Computed values

HfZrWMo3 (R3m), neutral Mo vacancy, 24-atom cell, from the pure elements by r2SCAN (remark: doubtful: it includes the strain energy of another functional's geometry) => defect formation energy 3.58 eV
In2SeS (P-6m2), neutral S interstitial, 32-atom cell, from the pure elements by LDA (remark: doubtful: it includes the strain energy of another functional's geometry) => defect formation energy 1.10 eV
R8 germanium, neutral C interstitial, pure-element reservoirs, 32-atom supercell by PBE => defect formation energy 2.61 eV
Si4Ge3Sn (Pm), neutral Si vacancy (site 3 of 4), under +0.75% of biaxial strain in the (100) plane (on the ordered crystal's own axes), 32-atom cell, from the pure elements by PET-OMat-S (machine-learned potential) => defect formation energy 1.36 eV
N$_3$TiVZr (P3m1), neutral Zr on the vanadium site, pure-element reservoirs, 24-atom supercell by optB88-vdW (remark: doubtful: it includes the strain energy of another functional's geometry) => defect formation energy -1.20 eV
O$_3$ScY (C2/m), neutral Y vacancy, pure-element reservoirs, 30-atom supercell by PBEsol => defect formation energy 13.25 eV
Ge$_2$Si$_2$VW (Amm2), neutral Ge on the vanadium site, pure-element reservoirs, 36-atom supercell by PET-MAD-S 1.6 (machine-learned potential) => defect formation energy 3.80 eV
HfSTe (P3m1), neutral S vacancy, pure-element reservoirs, 27-atom supercell by PBE (remark: doubtful: it includes the strain energy of another functional's geometry) => defect formation energy 4.17 eV
Ga$_2$NP (P3m1), neutral N vacancy (site 1 of 3), pure-element reservoirs, 36-atom supercell by PBE+D3 (remark: doubtful: it includes the strain energy of another functional's geometry) => defect formation energy 2.79 eV
CHf$_3$N$_2$ (C2/m), neutral C vacancy, pure-element reservoirs, 30-atom supercell by SevenNet-l3i5 (machine-learned potential) => defect formation energy 1.84 eV
Al$_2$GaSb$_3$ (P3m1), neutral Sb vacancy (next to 4 Al), pure-element reservoirs, 24-atom supercell by PW91 (remark: doubtful: it includes the strain energy of another functional's geometry) => defect formation energy 3.25 eV
Ge$_2$SbScTe$_5$ (P3m1), neutral Sc vacancy, pure-element reservoirs, 36-atom supercell by LDA => defect formation energy 4.36 eV